DFT results

We ran r2SCAN+SOC on Cd at the Hg position (site 3 of 4) in Hg4Mg2Se3Te3 (P1, No. 1) (site fraction 1/12) (remark: doubtful: it includes the strain energy of another functional's geometry) and found that its energy of substitution is -0.81 eV. When a neutral O interstitial in Sc3Cu2Zn (P-3m1) (36-atom cell, from the pure elements) is calculated with DFT (PBEsol), the formation energy is -4.25 eV. When the (001) surface of SrTiF6 (Fm-3m) (12.8 Å film) is calculated with optB88-vdW (remark: doubtful: it includes the strain energy of another functional's geometry), the γ_surf is 0.34 J/m^2. When face-centered cubic Pd(311) (5.8-Å-thick slab) is calculated with r2SCAN+SOC, the DOS within ~0.2 eV of E_F is 1.994 states/eV per atom. We ran DFT (r2SCAN) on AlAuCaSr(110) (Amm2, No. 38) (9.4-Å-thick slab) and found that its γ_surf is 0.66 J/m^2. When the (111) surface of IrRh3 (Pm-3m) (8.8 Å film) is calculated with r2SCAN+SOC, the workfunction is 5.26 eV. We ran DFT (r2SCAN) on Sr4Ta3NbO14 (Amm2) (remark: doubtful: the cell and its end members may not have kept one structure) and found that its energy relative to the composition-weighted average of Sr2Ta2O7 and Sr2Nb2O7 in their Cmcm forms is -1.109 meV atom⁻¹. When Ir2SbSnSr(100) (P4/nmm, No. 129) (8.8-Å-thick slab) is calculated with DFT (r2SCAN), the γ_surf is 0.93 J/m^2.